1. a-In–Ga–Zn–O with cation ratio In:Ga:Zn = 1:2:1, Zn atom (bonded to 4 O; 2.31 Å from the defect) at interstitial H (charge +1; as a hydroxyl; nearest metals Zn at 2.3 Å, In at 2.4 Å, Ga at 2.6 Å, In at 2.6 Å and Ga at 2.8 Å): HSE06 on r2SCAN geometries (remark: such values missed their lab check; a learned potential made the glass) ⁶⁷Zn quadrupole coupling constant (C_Q) 27.3 MHz
2. amorphous In-Ga-Zn oxide (In:Ga:Zn = 5:1:6), Zn atom (bonded to 4 O and 1 H; to 4 O without the defect; 1.79 Å from the defect) at interstitial H (charge -1; as H on metal; nearest metals Zn at 1.7 Å, Zn at 1.8 Å, Zn at 2.9 Å, Zn at 2.9 Å and In at 3.1 Å): r2SCAN meta-GGA (remark: such values missed their lab check; a learned potential made the glass; usually not the lowest form at this charge) ⁶⁷Zn quadrupole coupling constant (C_Q) 17.7 MHz, electric field gradient asymmetry parameter 0.84
3. amorphous indium zinc oxide with an atomic In:Zn ratio of 1:5, Zn atom (bonded to 4 O; to 5 O without the defect; 2.35 Å from the defect) at an O vacancy with one H 2.6 Å away (charge +1; as H on metal; the missing O was bonded to 1 In and 3 Zn; the metals nearest to the vacant site are Zn at 2.4 Å, Zn at 2.6 Å, Zn at 2.7 Å, In at 2.9 Å and Zn at 3.1 Å): HSE06 on r2SCAN geometries (remark: such values missed their lab check; a learned potential made the glass; includes a lasting rearrangement of the glass; the sign means little, as η is near 1) ⁶⁷Zn quadrupole coupling constant (C_Q) 19.2 MHz
4. amorphous gallium zinc oxide with an atomic Ga:Zn ratio of 1:1, Zn atom (bonded to 4 O at 1.92 to 2.07 Å) (the higher in coupling of 2 such), pristine structure from quench run 6: r2SCAN with semicore states (remark: such values missed their lab check; a learned potential made the glass) ⁶⁷Zn quadrupole coupling constant (C_Q) 23.3 MHz
5. amorphous In-Ga-Zn oxide (In:Ga:Zn = 1:3:6), Zn atom (bonded to 4 O; 3.29 Å from the defect) at an O vacancy (charge +2; the missing O was bonded to 2 Ga and 1 Zn; nearest metals Ga at 1.6 Å, Ga at 2.0 Å, Zn at 2.4 Å, Ga at 3.3 Å and Zn at 3.3 Å): r2SCAN meta-GGA (remark: such values missed their lab check; a learned potential made the glass; includes a lasting rearrangement of the glass) ⁶⁷Zn quadrupole coupling constant (C_Q) 30.3 MHz, electric field gradient asymmetry parameter 0.75
6. amorphous Ga-Zn oxide (Ga:Zn = 1:5), Zn atom (bonded to 4 O; 3.89 Å from the defect) at an O vacancy holding two H (charge 0; as two H on metals; the missing O was bonded to 1 Ga and 3 Zn; nearest metals Ga at 1.6 Å, Zn at 2.1 Å, Zn at 2.2 Å, Zn at 3.0 Å and Zn at 3.5 Å): LAK on r2SCAN geometries (remark: such values missed their lab check; a learned potential made the glass; includes a lasting rearrangement of the glass) ⁶⁷Zn quadrupole coupling constant (C_Q) 23.5 MHz
7. a-In–Ga–Zn–O with cation ratio In:Ga:Zn = 2:1:3, Zn atom (bonded to 4 O; 3.53 Å from the defect) at an O vacancy holding two H (charge 0; as two H on metals; the missing O was bonded to 4 In; nearest metals In at 2.2 Å, In at 2.3 Å, In at 2.4 Å, In at 2.8 Å and Zn at 3.0 Å): r2SCAN meta-GGA (remark: such values missed their lab check; a learned potential made the glass) ⁶⁷Zn quadrupole coupling constant (C_Q) 10.2 MHz, electric field gradient asymmetry parameter 0.66
8. a-In–Ga–Zn–O with cation ratio In:Ga:Zn = 1:1:4, Zn atom (bonded to 4 O; 3.81 Å from the defect) at interstitial H (charge +1; as a hydroxyl; nearest metals Zn at 2.4 Å, Zn at 2.4 Å, Zn at 2.5 Å, Zn at 2.7 Å and In at 2.7 Å): r2SCAN meta-GGA (remark: such values missed their lab check; a learned potential made the glass) ⁶⁷Zn quadrupole coupling constant (C_Q) 19.4 MHz, electric field gradient asymmetry parameter 0.86